Computed values

SnGeSe3 (space group P21/c), neutral Ge vacancy, 40-atom cell, from the pure elements by r²SCAN+rVV10 => formation energy E<sub>f</sub> 2.31 eV
trigonal InNbHfC (space group P-3m1), (11-20) facet, 6.4 Å thin film by r2SCAN => N(E) within ~0.2 eV of E<sub>F</sub> 0.589 states/eV per atom
hexagonal TaLaSi<sub>3</sub> (space group P6<sub>3</sub>/mmc), (11-20) facet, 6.2 Å thin film by PET-OMAD-S (machine-learned potential) => γ<sub>surf</sub> 1.65 J m-2
NbWS3Te (space group Pmm2) by rVV10 => compression modulus 47 GPa
CuAuYSi<sub>2</sub>, (100)-cut slab, ≈10 Å thick, Au → Cd substitution at the outermost Au sites by PBEsol => E<sub>vac</sub> − E<sub>F</sub> 4.41 eV
monoclinic MoWS<sub>3</sub>Te (space group Cm), freestanding sheet, N = 2 layers by rev-vdW-DF2 (remark: doubtful) => ionization potential 6.06 eV
Sr2ZnPBi (space group Cmc21), (100) surface, 8.8 Å film by HSE06 => ionization potential 3.68 eV
Nb4AuZnC2 (space group P-6m2) by MS-B86bl => N(E) within ~0.4 eV of E<sub>F</sub> 0.469 states/eV per atom